| Compound | Method | Energy relative to the starting structure [eV] |
|---|---|---|
| Si: the Si(001) surface with 1 Al, 2 O and 1 H added, structure b69216 | PBEsol | -1.20 |